Computed values

Formula	Symmetry	System	Theory	Remark	Electron band mass [m_e]
C5FeO5	C2/c	-	HSE06+D3	-	3.74
tetragonal CHN	I4mm, no. 107	at 1 GPa	r2SCAN+D3(BJ)	doubtful	1.56
ordered Zn0.5Hg0.5S0.5Se0.5	P3m1, no. 156	-4.5% biaxial strain in the (10-10) plane, other dimensions held	DFT-HSE06	-	0.12
C2N4Sn	Pn-3m, no. 224	-	r2SCAN+rVV10	-	1.12
As2S2Se	Pnnm	-	DFT-HSE06	-	0.08
BaCs2Pb2Te4	C2/m, no. 12	-	DFT-PBEsol	-	0.25
HfO6Pb2Sr	F-43m, no. 216	-	DFT-HSE06	-	0.37
AsCd4ISe2	Ama2, no. 40	-	DFT-r2SCAN	-	0.08
BaS4Se2Ta2	Cm, no. 8	at 0.5 GPa	MS-B86bl	-	0.99
ZnGa2S4 (zinc thiogallate)	P-3m1, no. 164	-	r2SCAN+D3(BJ)	-	0.25
PbZrO3 (lead zirconate)	R-3, no. 148	+1.5% uniaxial strain along [0001], other dimensions held	DFT-r2SCAN	-	0.95
CdPb3Se2Te2	R3m	on the lattice of MgPb3Se2Te2	DFT-PBEsol	doubtful	0.19
MgC2 (magnesium acetylide)	C2/m, no. 12	-	DFT-PBEsol	-	0.45
ordered CuBS0.5Se1.5	Pc, no. 7	-	DFT-PBEsol	doubtful: it relaxed to a cell whose proportions differ from the given one's by over 8%	0.42
Al5Ga2Sb7	R3m, no. 160	+1% biaxial strain in the (0001) plane	DFT-PBEsol	-	0.10
GeI2	P63mc	-	r2SCAN+rVV10	-	0.30
Au2MoO4	Fd-3m, no. 227	-	AM05	-	1.59
Cs2LuScSe4	R-3m, no. 166	-	HSEsol	-	0.47
ordered TlCd0.5Zn0.5F3	Fm-3m, no. 225	-	DFT-r2SCAN	-	0.58
Al2AsIn4P5	P3m1, no. 156	-	DFT-PBEsol	-	0.08
MnSeSN3Cl2	P-1	-	r2SCAN+rVV10	doubtful	2.63
C6H12N2Te4Sn	C2/c	-	optB88-vdW	-	1.86
β-CCuNS	R3m, no. 160	-	WC	-	0.51
LiAlS2 (lithium aluminum disulfide)	R-3m, no. 166	-	PBEsol+U	-	0.51
BrCa4HP2	R-3m, no. 166	-	DFT-PBEsol	-	0.62
Br8C10N2	P21/c, no. 14	at 3 GPa	optPBE-vdW	-	1.73
Ba4MgO5	I4/m	-	BLYP	doubtful	0.70
ordered Mo0.5W0.5S1.75Te0.25	P3m1, no. 156	-	OFR2	-	0.45
delafossite CuGaO2	R-3m	+1.12% shear strain between [1-100] and [0001]	PBEsol+D3	-	0.44
Be2Zn3S3Te2	R3m	+1.8% shear strain between [0001] and [1-100]	DFT-HSE06	-	0.23
InSbSe2	R3m, no. 160	-	DFT-HSE06	-	0.22
Ge2HfO8Si	C2/m, no. 12	-	DFT-PBEsol	-	0.34